Calculated properties

initially bare W(110), then modified (added Cl: 10.6 per nm²), recoil ejection of WCl from the surface, kick along the outward normal to the group WCl as a whole, which has 10 W-W bonds to the surface and whose W lies 2.38 Å below the highest atom, 0.85 nm² cell at 0 K, one trajectory after a recoil of 10.86 eV | r²SCAN molecular dynamics | restoring force on WCl at 16.95 fs: 2.84 eV/Å | restoring force on WCl at 35.48 fs: 3.49 eV/Å | restoring force on WCl at 55.93 fs: 4.32 eV/Å | restoring force on WCl at 77.99 fs: 3.50 eV/Å | restoring force on WCl at 106 fs: 2.46 eV/Å | restoring force on WCl at 141.72 fs: 1.51 eV/Å